Simulation summary

Calculations on Ta2WMo2 [Fmmm] (uniaxial [001] strain of +0.8%) with SCAN yield a mean density of states in a window of roughly ±0.2 eV centred on EF of 0.527 states/eV per atom.

With WC, we obtain for ordered Hf0.75Ti0.25C [Pm-3m] a mean density of states in a window of roughly ±0.2 eV centred on EF of 0.136 states/eV per atom.